Simulation summary

DFT-r2SCAN gives a free-standing 0.57 nm diameter [111] nanowire of OsAl [Pm-3m] (10 atoms per repeat, as Al5Os5) (remark: partly reconstructed from the ideal cut; magnetic here, unlike the bulk, perhaps spuriously; functionals differ widely on its moments) a DOS at EF of 0.397 states/(eV atom).
DFT-r2SCAN gives a freestanding (010) thin film (t = 1.58 nm) of orthorhombic titanium disilicide (TiSi₂) [Cmcm, No. 63] (11 atomic layers, both faces Si-terminated and cut 1.99 Å above the next Ti layer) a DOS at EF of 0.358 states/(eV atom).
RPBE on rescaled r2SCAN geometries gives an isolated [21̄1̄0] wire in vacuum, 1.25 nm in diameter, of hexagonal rhenium (Re) [P6₃/mmc, No. 194] (23 atoms per repeat) a DOS at EF of 1.02 states/(eV atom).
RPBE on rescaled r2SCAN geometries gives a freestanding (101) thin film (t = 1.13 nm) of tetragonal titanium trialuminide (Al₃Ti) [I4/mmm, No. 139] (D022 structure, 13 atomic layers, both faces Al-terminated and cut 0.87 Å above the next Al layer) a DOS at EF of 0.406 states/(eV atom).
LDA on PBEsol geometries gives randomly placed Ru atoms on Ni sites in NiSi [Pnma] (3.1 per 100 lattice sites, or 6% of the Ni sites) a DOS at EF of 0.27 states/(eV atom).
PBEsol on rescaled r2SCAN geometries gives a freestanding (100) thin film (t = 0.69 nm) of tetragonal niobium arsenide (NbAs) [I4₁md, No. 109] (4 atomic layers, with 2.4 Cl atoms/nm² adsorbed in an ordered layer on the top face) (remark: a slightly lower magnetic state may exist) a N(EF) per atom of the conductor of 0.734 states/(eV atom).
DFT-r2SCAN predicts that a freestanding (010) thin film (t = 3.16 nm) of orthorhombic hafnium disilicide (HfSi₂) [Cmcm, No. 63] (21 atomic layers, both faces Si-terminated and cut 2.10 Å above the next Hf layer) has a DOS at EF of 0.245 states/(eV atom).
DFT-PBEsol predicts that V randomly substituted for Ru in hexagonal ruthenium (Ru) [P6₃/mmc, No. 194] (12.0 per 100 lattice sites) has a DOS at EF of 0.85 states/(eV atom).
DFT-PBEsol predicts that randomly placed Zn atoms on Ru sites in RuAl [Pm-3m] (2.8 per 100 lattice sites, or 6% of the Ru sites) has a DOS at EF of 0.72 states/(eV atom).
PBEsol on rescaled r2SCAN geometries predicts that a freestanding (101̄0) thin film (t = 0.44 nm) of trigonal Al₃Pt₂ [P3̄m1, No. 164] (4 atomic layers, both faces Al-terminated) has a DOS at EF of 0.332 states/(eV atom).
r2SCAN on PBEsol geometries gives Zr randomly substituted for Cu in cubic copper (Cu) [Fm3̄m, No. 225] (12.0 per 100 lattice sites) a DOS at EF of 0.42 states/(eV atom).
LDA on PBEsol geometries gives amorphous Ru72Si18N10 (melt-quenched) (remark: a learned potential made the glass) a density of states at the Fermi energy N(EF) of 0.82 states/(eV atom).